compound; space group; case; theory; remark; result
Si(100)-p(2×2) (clean, buckled dimers); -; "N atom (in C2H6N; bonded to 2 C, and to Si of the surface) of the adsorbed product of the step Ti(NMe2)4 → Ti(NMe2)3* + NMe2*, θ = 0.85 nm⁻²"; PBEsol ΔSCF on r²SCAN+rVV10 geometries; "its lab check passed, but had no case like this; the product may have lower forms"; N 1s core ionization energy (relative to the vacuum level of the surface with no adsorbate, calibrated using one experimental peak) 403.41 eV
isomerization of the cyclic adsorbate cyclo[CCHCHCHCH]* to ring-opened CHCHCHCHC* on Pt(111); -; -; RPBE//rev-vdW-DF2; not checked against measurements; energy change of the surface reaction, each species adsorbed on its own -0.45 eV
SiH2Cl adsorbed on Si-terminated MnP-type RhSi(011) (axes b < a < c) precovered with 4.4 CH2CHCH2 per nm²; -; slab area 1.58 × 10⁻¹⁴ cm² per cell; rev-vdW-DF2; "this method missed its lab check on clean surfaces; the layer rearranges into a higher form than its reference, and a lower one may exist; an adsorbed state may be short-lived"; change in adsorbate binding energy from the clean surface (positive = weakened, negative = strengthened) 0.79 eV
amorphous Ga-Zn-O with Ga:Zn = 2:1; -; "13 O atoms (those within 4 Å of the defect) at interstitial H (charge -1; as H on metal; nearest metals Ga at 1.5 Å, Zn at 2.4 Å, Ga at 2.5 Å, Ga at 2.9 Å and Ga at 3.3 Å)"; DFT-r2SCAN; "not checked against measurements; a learned potential made the glass; usually not the lowest form at this charge; without the cell's charged background, about 0.2 eV higher per unit of positive charge"; site-averaged initial-state O 1s CLBE shift relative to the same sites without the defect -0.05 eV
Ru(0001), with a quarter layer of O in hcp hollows (2×2); -; band of the O-C stretch of CH3 bonded to O (one mode per cell) at the reacting site after the step MeOH → OMe* + H* (MeOH dissociates at a bond to H), computational cell 1.0 nm² in area; DFT-PBEsol; "such values missed their lab check in r2SCAN+rVV10; the product may have lower forms"; harmonic wavenumber 1008 cm^-1
non-polar Pbcn phase of HfO2 with 3.12% of the cations replaced by Y and 3.12% by V; -; zero stress, one Hf30YVO64 special quasirandom structure (SQS); DFT (LDA); not checked against measurements; relative energy with respect to the ferroelectric Pca2_1 phase 105.2 meV per formula unit
reaction TiCpCl* → Ti(Cp)* + Cl* on Si/Ti-terminated Ti5Si3(0001); -; -; rev-vdW-DF2; "this method missed its lab check; the program warned about an electronic state"; reaction barrier measured from the adsorbed reactant 0.44 eV
rutile SnO2; P42/mnm; Ga on Sn's site next to Sb on Sn's site, in its lowest form at each charge; DD-r²SCAN; "the pair may not be bound; the supercell may bias an open shell's anisotropy; not checked against measurements"; "lowest principal value of the elastic dipole tensor for q = +2, EF = E_VBM (positive = expansive) -14.0 eV; intermediate principal value of the elastic dipole tensor (positive = expansive) for charge state +2, Fermi level at the VBM -7.9 eV; largest principal value of the elastic dipole tensor in charge state +2 with the Fermi level at the VBM (positive for lattice expansion) 2.6 eV"
loss of one H atom from adsorbed CH3CH2OH to the Mo(110) surface, leaving CH3CH2O* and H*, at a PF3 precoverage of 3.6 per nm²; -; slab area 1.12 × 10⁻¹⁴ cm² per cell; harmonic transition-state theory on r²SCAN+rVV10//rev-vdW-DF2; the same calculation in rev-vdW-DF2 missed its lab check on clean surfaces' barriers; "log10 kf(200 °C) in s⁻¹ 12.1; log10 kf(300 °C) in s⁻¹ 12.3; log10 kf(400 °C) in s⁻¹ 12.5; log10(k_rev/s⁻¹) at 300 °C, per site at unit coverages -2.3"
tetragonal molybdenum disilicide (MoSi2); I4/mmm; point defect Y_{Si}; RPBE on r²SCAN geometries; "not checked against measurements; may not be converged with the cell's size"; dissolution energy of Y with elemental bulk Y and Si as reference states 2.99 eV
V_O–N complex near the Al2O3/Al0.25Ga0.75N(0001) interface; -; amorphous Al2O3 on Al0.25Ga0.75N(000-1) (N face), interface no. 2, 1.1 Å from the interface into the Al2O3; DFT-HSE06; "one site in one model; this method missed its lab check"; "+1/0 CTL relative to the Al0.25Ga0.75N VBM 0.94 eV; 0/-1 CTL relative to the Al0.25Ga0.75N VBM 2.15 eV"
intermediate formed when RhCl(CO)2 undergoes gas-phase ligand exchange with Ga(CH3)3 to yield Rh(CH3)(CO)2 and Ga(CH3)2Cl; -; singlet state, old and new bonds both present; ωB97X-D3(BJ); -; "distance between the Rh and Cl atoms whose bond is broken in the reaction 2.40 angstrom; Rh-Cl Mayer bond order (bond broken by the reaction) 0.56; distance between the Ga and C atoms whose bond is broken in the reaction 2.32 angstrom; Ga-C Mayer bond order (bond broken by the reaction) 0.36; rhodium–carbon distance for the bond that the reaction forms 2.18 angstrom; Mayer bond order of the Rh–C bond formed in the reaction 0.65"
wurtzite AlN co-doped with Mg (8.33% of cation sites) and Hf (8.33% of cation sites); -; Al40Mg4Hf4N48 SQS (one configuration), (0001) film strained biaxially by -1%, homogeneous +P to -P or reverse switching through the layered hexagonal structure; DFT (LDA); "the same calculation in r2SCAN+rVV10 missed its lab check; real films switch at far lower fields"; "Ec (intrinsic, max. path slope, forward) 32.5 MV/cm; backward intrinsic coercive field (maximum-slope estimate from the switching path) 31.4 MV/cm"
the reaction SiH2I2* → SiH2I* + I* on Co/Si-terminated CoSi(100) precovered with 1.3 iPr-amd per nm²; -; 1.56 nm² cell, iPr-amd: N,N'-diisopropylacetamidinate; RPBE//rev-vdW-DF2; the clean surface's cell may differ in width; TS energy shift, covered minus clean surface, gas-referenced 1.48 eV
hydroxylated monoclinic HfO2(001) at a bridging-OH density of 7.6 nm⁻²; -; ordered monolayer of the silanetriol C8H20O3Si (O-H* + R-Si(OH)3 → O-Si(OH)2R* + H2O, R = octyl), packing density 3.79 molecules/nm², 1 per supercell; r²SCAN+rVV10 on rev-vdW-DF2 geometries; "this kind of calculation missed its lab check; such changes were mostly too negative; the silanes aren't cross-linked"; Φ_coated − Φ_uncoated (step in E_vac at zero band bending) -0.59 eV
the gas-phase oxidative addition Ir(hfac)(CO) + N2H4 → Ir(hfac)(NH2)2(CO); -; hfac: hexafluoroacetylacetonate; ωB97X-D3(BJ); spin-contaminated; "entropy of activation at 298 K and 1 bar (singlet pathway, from separated reactants) -170.2 J/(mol K); zero-point energy correction to the activation enthalpy from separated reactants (singlet pathway) -4.6 kJ/mol"
cubic AlSc; Pm-3m; point defect Nb_{Sc}; DFT-r2SCAN; -; "Bader charge on Nb -0.24 e; Nb magnetic moment 0 μ_B; relaxation volume -6.5 Å³; nearest Nb–Al separation 2.86 angstrom; nearest Nb–Sc separation 3.34 angstrom"
amorphous oxide with a metal composition of In:Ga:Zn = 10:1:1; -; In atom (bonded to 5 O at 2.06 to 2.25 Å), defect-free, melt-quenched sample 6; DFT-r2SCAN; "such values missed their lab check, which had only other elements; a learned potential made the glass"; "indium-115 quadrupolar coupling C_Q -222 MHz; ηQ 0.75"
hydrogenated amorphous SiC with 42 atomic percent hydrogen (simulated as Si40C44H60); -; reaction Si-Si + H2S → Si-SH + H-Si of one molecule with one Si-Si bond, at one 2.39 Å bond picked as typical, with the attacked Si bonded to 1 H, 2 C and 1 Si, and the leaving Si to 2 C and 2 Si at angles of 95°, 115° and 130° to the bond, in the product; r²SCAN+rVV10; the glass is a bond-switching model; "QTAIM charge of the attacked Si center 2.67 e; Bader charge of the leaving silicon 2.10 e; net Bader charge on the reacting molecule's S -0.63 e; partial charge (Bader) on the transferred H -0.67 e"
beta-gallium oxide; C2/m; Cl_{O}–Zn_{Ga} complex, most stable geometry for each charge state; DFT-r2SCAN; not checked against measurements; "Ω_rel at q = 0 10.9 Å³; dE_f/dε for biaxial strain in the (001) plane, tension positive, q = 0 -151 meV/%; dE_f/dε (uniaxial stress ∥ [100], tensile ε > 0, q = 0) -20 meV/%"
rearranged form of fluorinated wurtzite ZnO(10-10), with F, after adsorbing 0.7 HF per nm²; -; reaction HF(g) → HF(surface, split or whole), 1.34 nm² cell; HSE06//r²SCAN+rVV10; "not checked against measurements; a rebuilt layer, which a real surface needn't reach"; integral reaction energy at this coverage, averaged from zero coverage -0.59 eV
(0001) surface of β-Si3N4 bearing 6.0 NH2 and 6.0 NH per square nanometer; -; band of the N-H stretch of NH bonded to two Si (one mode per cell) at the reacting site after the step N-H* + B2H6 → N-B2H5* + H2, computational cell 1.5 nm² in area; rev-vdW-DF2; the product may have lower forms; mean internuclear distance r of the bonds taking part in the stretch 1.023 angstrom
MnCl2(10-14); -; reaction Mn(NH2)* + Cl* → Mn vacancy + MnCl(NH2)(g) at a top Mn atom (originally bonded to 5 Cl), 1.58 nm² cell; ωB97M-V//r²SCAN+rVV10; not checked against measurements; etch product desorption energy 3.46 eV
α-AlF3(01-12) plus one AlF3 unit; -; ligand transfer F* + B(CH3)3 → CH3* + BF(CH3)2, which hands CH3 to the added Al atom (originally bonded to 5 F), periodic surface cell, 1.92 nm² in area; rev-vdW-DF2//r²SCAN+rVV10; not checked against measurements; "E_ads before reaction (negative = bound) -0.54 eV; reaction energy before product desorption, relative to the separated reactants -0.09 eV; reaction energy ΔE = E(separated products) − E(separated reactants), lowest-energy surface structure found 0.15 eV"
ZB gallium arsenide; -; Ag_{i} diffusion, path: the lowest for long-range travel, charge +1; DFT-r2SCAN; "a rival form or path lies close; this method missed its lab check"; "energy barrier to migration with the cell volume changed hydrostatically by -1.5% 0.296 eV; energy barrier to migration with the cell volume changed hydrostatically by +1.5% 0.244 eV; activation energy for migration in the most favorable orientation, (001) biaxial strain of -2% 0.315 eV; activation energy for migration in the most favorable orientation, (001) biaxial strain of +2% 0.237 eV; diffusion barrier for the most favourable orientation under uniaxial [110] loading, strain -1% 0.265 eV; diffusion barrier for the most favourable orientation under uniaxial [110] loading, strain +1% 0.247 eV"
the intermediate in the aqueous cleavage of the Si-F bond of Si(OH)3-F by acid hydrolysis with H3O⁺; -; "no further explicit waters, etchant at 1 mol/L, associative path; at this point: adduct"; B3LYP-D4/C-PCM; -; r(Si–F_leaving) 1.611 angstrom
Br loss from SiBr2Cl2* to give SiBrCl2* and Br* on the Si-terminated (210) facet of HfSi (axis convention b < c < a); -; -; harmonic transition-state theory on optB88-vdW//rev-vdW-DF2; the same calculation in rev-vdW-DF2 missed its lab check on barriers; "log10 kf(200 °C) in s⁻¹ 11.0; log10 kf(300 °C) in s⁻¹ 11.3; log10 kf(400 °C) in s⁻¹ 11.5; log10(k_rev/s⁻¹) at 300 °C, per site at unit coverages -9.6; log10 of the reactive sticking probability at 300 °C 0.0"
thermal ALD of ZrSi2 on Si-terminated ZrSi2(021) (axes c < a < b) from Zr(CH3O)(MeCp)2(CH3), then SiCl4, then H2; -; doses: 10 Pa for 2 s then 100 Pa for 10 s then 100 Pa for 10 s, with 5 s purges; a mean-field microkinetic model on optB88-vdW//rev-vdW-DF2 (worse than guessing on published processes); "this model missed its lab check; the model has no sink for the precursor's carbon, so any that stays limits growth; some by-products' volatility is assumed; no growth of ZrSi2, with solid ZrO2 favoured; that may be false, as this functional puts deposition too far uphill; not yet steady"; "net Si loading per cycle at T = 300 °C -0.0068 atoms/nm²; net Zr loading per cycle at T = 300 °C 0.00 atoms/nm²"
breaking of the In–P bond in the InP model compound In(OH)2(H2O)-PH2 by ethanoic acid under aqueous conditions; -; plus 3 explicit H2O, etchant conc. 1 M, route beginning with attachment of the incoming group to the metal; ωB97M-V/SMD//B3LYP-D4; "this method missed its lab check; the metal has fewer neighbors than in many solids, so may react far more easily than its film; the metal may hold too few waters; ωB97M-V's barriers on metals are below measured ones"; "ΔE‡_elec(gas) contribution to ΔG‡ (25 °C) 127.4 kJ/mol; ΔΔG‡_solv (continuum model, 25 °C) -16.3 kJ/mol; thermal enthalpy term ΔH‡_therm of the Gibbs energy of activation at 25 °C -1.4 kJ/mol"
interstitial Ag in amorphous ZrSiO4; -; charge +2, Fermi level at the gap centre, ⟨lowest-energy site⟩ averaged over the simulation cells; HSE06 on r²SCAN geometries; "not checked against measurements; a learned potential made the glass"; incorporation energy relative to an isolated Ag atom 0.19 eV
alpha-alumina; R-3c; C_{O}–F_{O} complex, charge 0, spin 1/2, about C1 symmetry, nucleus: O with 4 Al at 1.84 to 1.97 Å, 2.86 Å from the atom with the most spin; DFT-HSE06; -; "principal component of A(¹⁷O) with the smallest absolute value -9.83 MHz; intermediate-magnitude principal value of the ¹⁷O hyperfine tensor -9.88 MHz; principal component of A(¹⁷O) with the largest absolute value -19.8 MHz; core contribution to the ¹⁷O Fermi contact term 2.31 MHz"
O vacancy near the interface of Hf0.5Zr0.5O2 on SiO2 on Si(001); -; 1.1 Å into the amorphous Hf0.5Zr0.5O2 from interface 2, the first interface of SiO2 with Hf0.5Zr0.5O2, at a site bonded to 1 Hf + 2 Zr; HISS; "one site in one model; shallow levels aren't counted; a lower structure may be missing"; "thermodynamically stable charge state with the Fermi level at the Si valence band maximum 2 e; equilibrium charge state at EF = EC in Si 0.00 e"